First-principles data

BaAs$_{2}$P [C2/m, no. 12], (001) facet, slab thickness = 13.5 Å by r2SCAN meta-GGA -> surface energy 0.7 J/m²
Au$_{2}$Mg$_{2}$Ba$_{2}$Si$_{3}$Ge [C2, no. 5] by DFT-LDA (remark: doubtful: it includes the strain energy of another functional's geometry) -> formation energy -0.5 eV per atom
Hf3Ti7Ga3Sb3 [P-62m], neutral Ti-on-Sb antisite, 32-atom cell by r2SCAN meta-GGA -> mean outward shift of the defect site's first shell of neighbours -0.060 Å, largest shift of a host atom 0.139 Å
Pd3Bi2S2 [I213], Sb substituting for Bi, 1 in 8 by r²SCAN+SOC -> density of states within about 0.4 eV of the Fermi level 0.300 states/eV per atom
Ag$_{3}$Au$_{2}$La$_{3}$ [P$\bar{6}$2m, no. 189] by DFT (PBEsol) -> volume 24 Å³ per atom
Be2HgZnTe4 [P3m1], (11-20) surface, 8.3 Å film by DFT (PBEsol) -> ionization potential 5.2 eV
CuAuY$_{2}$Si$_{2}$ [P$\bar{6}$m2, no. 187], (11$\bar{2}$0) facet, slab thickness = 6.3 Å by r²SCAN+SOC -> work function 4.2 eV
Al$_{4}$CoRh$_{3}$ [P4/mmm, no. 123], neutral oxygen interstitial (O$_{i}$), relative to the pure elements, supercell of 32 atoms by HSE06 hybrid DFT (remark: doubtful: it includes the strain energy of another functional's geometry) -> formation energy 1.2 eV
Sc$_{5}$Si$_{6}$ [P2/m, no. 10], hafnium atom occupying a scandium lattice site (Hf$_{Sc}$) (site 2 of 3), on 1 of 20 sublattice sites by HISS -> density of states within about 0.4 eV of the Fermi level 0.308 states/eV per atom
Mo$_{2}$Ta$_{3}$ [R$\bar{3}$m, no. 166] by r²SCAN+D3(BJ) -> density of states within about 0.4 eV of the Fermi level 0.713 states/eV per atom
Cu2CdGeTe4 [I-42m], Ag substituting for Cu, 1 in 8 by r2SCAN meta-GGA -> lattice constant a 6.217 Å, lattice constant c 12.04 Å, mean distance from the doped site to its 4 nearest neighbours 2.738 Å, change in volume per atom 1.426 %
Rh$_{3}$W [Pmmn, no. 59], (100) facet, slab thickness = 10.8 Å by r2SCAN meta-GGA -> calculated band gap 0.0 eV
WMnAl$_{2}$O$_{8}$ [Cmmm, no. 65] by HISS -> calculated widest gap near the Fermi level 2.603 eV, calculated gap between filled and empty levels 2.603 eV, largest spin moment on one atom 2.760 μB
TiCoInS$_{3}$ [P2$_{1}$/m, no. 11], platinum atom occupying a titanium lattice site (Pt$_{Ti}$), on 1 of 6 sublattice sites by PBEsol+DMFT -> largest lasting moment of a d shell in the paramagnet 0.628 μB, largest instantaneous moment of a d shell 1.540 μB
PtIr$_{2}$Fe [I$\bar{4}$m2, no. 119] by PET-OMat-S (machine-learned potential) (remark: without LO-TO splitting) -> highest zone-center phonon frequency 206 cm⁻¹
Ga$_{2}$InY$_{5}$ [Fmmm, no. 69], thallium atom occupying an indium lattice site (Tl$_{In}$), on 1 of 4 sublattice sites by r2SCAN meta-GGA -> lattice constant a 10.97 Å, lattice constant b 10.98 Å, lattice constant c 14.33 Å, mean distance from the doped site to its 10 nearest neighbours 3.333 Å, change in volume per atom -0.136 %
ordered In$_{0.6}$Al$_{0.4}$Sb [R3m, no. 160], (11$\bar{2}$0) facet, slab thickness = 4.5 Å by HSE06 hybrid DFT -> calculated smallest direct gap 1.945 eV
Zr$_{3}$HfSe$_{6}$Te$_{2}$ [P3m1, no. 156], neutral selenium vacancy (V$_{Se}$) (site 2 of 6), 36-atom host supercell by r²SCAN+D3(BJ) -> density of states within about 0.4 eV of the Fermi level 0.338 states/eV per atom
BaSrCa4P2Sb2 [I4mm, no. 107] by HSE06 hybrid DFT -> formation energy -1.1 eV per atom
ordered Sc$_{0.5}$Al$_{0.5}$N [P4mm, no. 99], zirconium atom occupying a scandium lattice site (Zr$_{Sc}$) (site 1 of 3), on 1 of 12 sublattice sites by r2SCAN meta-GGA -> lattice constant a 3.073 Å, lattice constant c 12.74 Å, mean distance from the doped site to its 6 nearest neighbours 2.171 Å, change in volume per atom 0.488 %
InZnRhSr [R3m, no. 160] by PET-OMAD-S (machine-learned potential) -> lowest optical phonon at the zone centre (negative if imaginary) 79.40 cm⁻¹
Pt4ZnAu3 [Fmm2] by PET-OMAD-S (machine-learned potential) -> bulk modulus 202 GPa
zircon-type HfSiO$_{4}$, (110) facet, slab thickness = 7.0 Å by PBE0@PBE -> ionization potential 9.5 eV
SnRh$_{6}$Sb [Fm$\bar{3}$m, no. 225], neutral rhodium vacancy (V$_{Rh}$), 32-atom host supercell by HSE06 hybrid DFT -> density of states within about 0.4 eV of the Fermi level 0.594 states/eV per atom
KLiMnCl6 [P312], neutral O interstitial, 27-atom cell by r2SCAN meta-GGA -> net spin moment of the cell 11 μB, largest spin moment on one atom 2.984 μB
blue gold (In$_{2}$Au), mercury atom occupying an indium lattice site (Hg$_{In}$), on 1 of 16 sublattice sites by PET-OMAD-S (machine-learned potential) -> substitution energy 0.3 eV
In$_{8}$Co [P31m, no. 157], neutral indium vacancy (V$_{In}$) (next to 2 Co and 8 In), In-rich case, periodic cell with 27 atoms by SevenNet-l3i5 (machine-learned potential) -> formation energy 0.5 eV
Ba2Au5Ga [I4mm], (100) surface, 13.0 Å film by DFT (PBEsol) (remark: doubtful: the cells may differ in a second way, such as a distortion that only some of them made, so their differences needn't come from the stated change) -> density of states within about 0.2 eV of the Fermi level 0.438 states/eV per atom
GaNi$_{2}$AgF$_{8}$ [Cmmm, no. 65] by DFT (PBEsol) (remark: without LO-TO splitting) -> highest zone-center phonon frequency 524 cm⁻¹
NiIrSi [F$\bar{4}$3m, no. 216], (110) facet, slab thickness = 15.4 Å by v2-sregTM -> work function 5.1 eV
SnBa$_{4}$GeO$_{8}$ [Pm, no. 6] by GAM (remark: doubtful: it includes the strain energy of another functional's geometry) -> formation energy -2.1 eV per atom
Ge$_{4}$Si$_{11}$C [Cm, no. 8] by HISS -> density of states within about 0.4 eV of the Fermi level 0.012 states/eV per atom